compound & case & method & remark & result \\
\hline
polar orthorhombic (Pca21) HfO2 with Mg on 6.25% of the cation sites and Nb on 12.5% of the cation sites & stress-free, one quasi-random Hf26Nb4Mg2O64 cell, single domain, axis 1 the long one and 3 along the polarization as counted from fluorite & DFT (LDA) & not checked against measurements & piezoelectric constant d33 -2.4 pm/V; piezoelectric constant d31 -2.6 pm/V; piezoelectric constant d32 -2.0 pm/V; piezoelectric constant d15 -2.0 pm/V; piezoelectric constant d24 8.2 pm/V; piezoelectric constant d33,f of a clamped film (along c) -3.89 pm/V \\
Hf₀.₂₅Zr₀.₇₅O₂:Y (Pca2₁, 6.25% cation-site substitution, 1.56% of O sites vacant for charge balance) & stress-free, one quasi-random Zr23Hf7Y2O63 cell, single domain, axis 1 the long one and 3 along the polarization as counted from fluorite & DFT-PBEsol & not checked against measurements & piezoelectric constant d33 -2.3 pm/V; piezoelectric constant d31 -1.4 pm/V; piezoelectric constant d32 -3.0 pm/V; piezoelectric constant d15 -2.4 pm/V; piezoelectric constant d24 9.1 pm/V; piezoelectric constant d33,f of a clamped film (along c) -3.78 pm/V \\
polar Pca2₁ phase of Hf₀.₅Zr₀.₅O₂ with 3.12 cat.% Al and 3.12 cat.% P & stress-free, one quasi-random Hf15Zr15AlPO64 cell, single domain, axis 1 the long one and 3 along the polarization as counted from fluorite & DFT-PBEsol & not checked against measurements; uncertain, as one strain is very soft & piezoelectric constant d33 -1.8 pm/V; piezoelectric constant d31 -3.9 pm/V; piezoelectric constant d32 -2.1 pm/V; piezoelectric constant d15 -4.6 pm/V; piezoelectric constant d24 8.4 pm/V \\
titanium-doped Hf₀.₇₅Zr₀.₂₅O₂ in the polar Pca2_1 phase, Ti on 6.25% of cation sites & stress-free, one quasi-random Hf23Zr7Ti2O64 cell, single domain, axis 1 the long one and 3 along the polarization as counted from fluorite & DFT (LDA) & not checked against measurements & piezoelectric constant d33 -2.6 pm/V; piezoelectric constant d31 -2.2 pm/V; piezoelectric constant d32 -2.1 pm/V; piezoelectric constant d15 -2.7 pm/V; piezoelectric constant d24 8.5 pm/V; piezoelectric constant d33,f of a clamped film (along c) -4.05 pm/V \\
beryllium- and germanium-codoped wurtzite GaN, with 12.5% and 12.5% of cation sites occupied, respectively & stress-free, one quasi-random Ga36Be6Ge6N48 cell, single domain & DFT-r2SCAN & the same calculation in r2SCAN+rVV10 missed its lab check & piezoelectric constant d33 1.9 pm/V; piezoelectric constant d31 -1.0 pm/V; piezoelectric constant d15 -2.2 pm/V; piezoelectric constant d33,f of a clamped film (along c) 1.40 pm/V \\
polar Pca2₁ phase of ZrO₂ with 3.12 cat.% Al and 3.12 cat.% V & stress-free, one quasi-random Zr30AlVO64 cell, single domain, axis 1 the long one and 3 along the polarization as counted from fluorite & DFT-PBEsol & not checked against measurements & piezoelectric constant d33 -2.1 pm/V; piezoelectric constant d31 -6.1 pm/V; piezoelectric constant d32 -2.8 pm/V; piezoelectric constant d15 -7.1 pm/V; piezoelectric constant d24 14.6 pm/V; piezoelectric constant d33,f of a clamped film (along c) -4.74 pm/V \\
polar Pca2₁ phase of HfO₂ with 3.12 cat.% Sr and 3.12 cat.% W & stress-free, one quasi-random Hf30SrWO64 cell, single domain, axis 1 the long one and 3 along the polarization as counted from fluorite & DFT-PBEsol & not checked against measurements & piezoelectric constant d33 -2.1 pm/V; piezoelectric constant d31 -4.4 pm/V; piezoelectric constant d32 -1.6 pm/V; piezoelectric constant d15 -3.1 pm/V; piezoelectric constant d24 8.2 pm/V; piezoelectric constant d33,f of a clamped film (along c) -3.90 pm/V \\
zirconium-doped wurtzite ZnO (4.17% of the cation sites) with 4.17% compensating cation vacancies & stress-free, one quasi-random Zn44Zr2O48 cell, single domain & DFT-HSE06 & the same calculation in r2SCAN+rVV10 missed its lab check & piezoelectric constant d33 11.7 pm/V; piezoelectric constant d31 -5.4 pm/V; piezoelectric constant d15 -10.2 pm/V; piezoelectric constant d33,f of a clamped film (along c) 5.29 pm/V \\
polar Pca2₁ phase of ZrO₂ with 12.5 cat.% Sc and 6.25 cat.% Mo & stress-free, one quasi-random Zr26Sc4Mo2O64 cell, single domain, axis 1 the long one and 3 along the polarization as counted from fluorite & DFT-HSE06 & not checked against measurements; uncertain, as one strain is very soft & piezoelectric constant d33 -3.6 pm/V; piezoelectric constant d31 -12.0 pm/V; piezoelectric constant d32 -2.3 pm/V; piezoelectric constant d15 -11.9 pm/V; piezoelectric constant d24 3.6 pm/V \\
polar orthorhombic (Pca21) Hf₀.₅Zr₀.₅O₂ with C on 3.12% of the anion sites and compensating vacancies on 3.12% of the O sites & stress-free, one quasi-random Hf16Zr16C2O60 cell, single domain, axis 1 the long one and 3 along the polarization as counted from fluorite & DFT-PBEsol & not checked against measurements & piezoelectric constant d33 -0.9 pm/V; piezoelectric constant d31 -1.0 pm/V; piezoelectric constant d32 -2.0 pm/V; piezoelectric constant d15 -0.3 pm/V; piezoelectric constant d24 12.4 pm/V; piezoelectric constant d33,f of a clamped film (along c) -1.94 pm/V \\
Hf₀.₅Zr₀.₅O₂:K (Pca2₁, 6.25% cation-site substitution, 4.69% of O sites vacant for charge balance) & stress-free, one quasi-random Hf15Zr15K2O61 cell, single domain, axis 1 the long one and 3 along the polarization as counted from fluorite & r2SCAN+rVV10 & not checked against measurements; a more distorted form of the stress-free polar phase is lower & piezoelectric constant d33 -1.9 pm/V; piezoelectric constant d31 -1.3 pm/V; piezoelectric constant d32 -4.1 pm/V; piezoelectric constant d15 -2.5 pm/V; piezoelectric constant d24 5.7 pm/V; piezoelectric constant d33,f of a clamped film (along c) -3.69 pm/V \\
polar orthorhombic (Pca21) HfO2 with La on 6.25% of the cation sites and compensating vacancies on 1.56% of the O sites, with the dopants filling adjacent cation planes in turn, normal to the polar phase's b axis & stress-free, Hf30La2O63 cell, single domain, axis 1 the long one and 3 along the polarization as counted from fluorite & DFT-HSE06 & not checked against measurements & piezoelectric constant d33 -2.3 pm/V; piezoelectric constant d31 -6.1 pm/V; piezoelectric constant d32 -1.3 pm/V; piezoelectric constant d15 -6.8 pm/V; piezoelectric constant d24 4.7 pm/V; piezoelectric constant d33,f of a clamped film (along c) -4.12 pm/V \\
polar orthorhombic (Pca21) Hf₀.₅Zr₀.₅O₂ with Al on 6.25% of the cation sites and H on 3.12% of the anion sites & stress-free, one quasi-random Hf15Zr15Al2O62H2 cell, single domain, axis 1 the long one and 3 along the polarization as counted from fluorite & DFT-HSE06 & not checked against measurements & piezoelectric constant d33 -1.9 pm/V; piezoelectric constant d31 -4.6 pm/V; piezoelectric constant d32 -1.5 pm/V; piezoelectric constant d15 -5.0 pm/V; piezoelectric constant d24 8.0 pm/V; piezoelectric constant d33,f of a clamped film (along c) -3.52 pm/V \\
polar orthorhombic (Pca21) Hf0.5Zr0.5O2 with Ca on 3.12% of the cation sites, compensating vacancies on 1.56% of the O sites and uncompensated vacancies on 1.56% of the O sites & stress-free, one quasi-random Zr16Hf15CaO62 cell, single domain, axis 1 the long one and 3 along the polarization as counted from fluorite & DFT-r2SCAN & not checked against measurements & piezoelectric constant d33 -1.2 pm/V; piezoelectric constant d31 -2.4 pm/V; piezoelectric constant d32 -2.0 pm/V; piezoelectric constant d15 -0.7 pm/V; piezoelectric constant d24 9.8 pm/V; piezoelectric constant d33,f of a clamped film (along c) -2.52 pm/V \\
zinc- and tungsten-codoped wurtzite GaN, with 37.5% and 12.5% of cation sites occupied, respectively & stress-free, one quasi-random Ga24Zn18W6N48 cell, single domain & DFT-HSE06 & the same calculation in r2SCAN+rVV10 missed its lab check & piezoelectric constant d33 3.3 pm/V; piezoelectric constant d31 -1.3 pm/V; piezoelectric constant d15 -1.6 pm/V; piezoelectric constant d33,f of a clamped film (along c) 2.44 pm/V \\
polar orthorhombic (Pca21) Hf0.75Zr0.25O2 with Si on 3.12% of the cation sites & stress-free, one quasi-random Hf23Zr8SiO64 cell, single domain, axis 1 the long one and 3 along the polarization as counted from fluorite & DFT (LDA) & not checked against measurements & piezoelectric constant d33 -2.6 pm/V; piezoelectric constant d31 -2.8 pm/V; piezoelectric constant d32 -1.9 pm/V; piezoelectric constant d15 -3.7 pm/V; piezoelectric constant d24 9.0 pm/V; piezoelectric constant d33,f of a clamped film (along c) -4.18 pm/V \\
polar Pca2₁ phase of HfO₂ with 12.5 cat.% Sc and 6.25 cat.% W & stress-free, one quasi-random Hf26Sc4W2O64 cell, single domain, axis 1 the long one and 3 along the polarization as counted from fluorite & r2SCAN+rVV10 & not checked against measurements & piezoelectric constant d33 -2.2 pm/V; piezoelectric constant d31 -5.0 pm/V; piezoelectric constant d32 -2.0 pm/V; piezoelectric constant d15 -4.4 pm/V; piezoelectric constant d24 6.2 pm/V; piezoelectric constant d33,f of a clamped film (along c) -4.11 pm/V \\
non-centrosymmetric orthorhombic Pca21 ZrO₂ with S on 1.56% of the anion positions & stress-free, Zr32O63S cell, single domain, axis 1 the long one and 3 along the polarization as counted from fluorite & DFT-PBEsol & not checked against measurements & piezoelectric constant d33 -2.9 pm/V; piezoelectric constant d31 -2.1 pm/V; piezoelectric constant d32 -3.2 pm/V; piezoelectric constant d15 -3.1 pm/V; piezoelectric constant d24 10.0 pm/V; piezoelectric constant d33,f of a clamped film (along c) -4.64 pm/V \\
polar orthorhombic (Pca21) Hf0.5Zr0.5O2 with Sc on 6.25% of the cation sites and Cl on 3.12% of the anion sites & stress-free, one quasi-random Hf15Zr15Sc2O62Cl2 cell, single domain, axis 1 the long one and 3 along the polarization as counted from fluorite & DFT-HSE06 & not checked against measurements & piezoelectric constant d33 -3.1 pm/V; piezoelectric constant d31 -5.3 pm/V; piezoelectric constant d32 -2.1 pm/V; piezoelectric constant d15 -5.6 pm/V; piezoelectric constant d24 5.9 pm/V; piezoelectric constant d33,f of a clamped film (along c) -4.89 pm/V \\